First-principles data

## GeB4O7 [P21212]
r2SCAN+rVV10 results
crystal density: 3.41 g cm⁻³
ΔE vs. competing phases: 100 meV atom⁻¹
cohesion energy: 6.39 eV/atom